First-principles data

1. BaMo2F8 [Immm]: r2SCAN+U mean electron effective mass 1.10 m_e
2. MnP2O7 [P-1]: r2SCAN+U mean electron effective mass 6.10 m_e
3. Ag2O [Ibam]: r2SCAN mean electron effective mass 0.84 m_e; vs measured: Ag2O (Pn-3m): electron mass 0.7 m_e
4. Tl2(SeH)Cl [P21/m]: r2SCAN+rVV10 mean electron effective mass 0.31 m_e